| formula | system | functional | remark | result |
|---|---|---|---|---|
| V_N–H pair near the Al2O3/Al0.25Ga0.75N(0001) heterointerface | 1.5 Å from the Al2O3/Ga-face Al0.25Ga0.75N(0001) interface (interface 1), on the Al0.25Ga0.75N side | r2SCAN | one site in one model; the passivant doesn't stay bonded at the defect; includes a wider rearrangement of the stack; its depth differs with its charge; the same calculation in HSE06 missed its lab check | trap energy ET − EV for the +4/+2 transition, with respect to the Al0.25Ga0.75N valence band 1.56 eV; trap energy ET − EV for the +2/0 transition, with respect to the Al0.25Ga0.75N valence band 1.96 eV |
| V_Ga near the interface of SiO2 on the polar faces of Al0.25Ga0.75N | IF 1, metal-face (0001) Al0.25Ga0.75N against SiO2, depth 3.2 Å in Al0.25Ga0.75N, NN: 4 N | TASK | one site in one model; a broken-symmetry spin state; the same calculation in HSE06 missed its lab check | trap energy ET − EV for the +1/0 transition, with respect to the Al0.25Ga0.75N valence band 0.31 eV |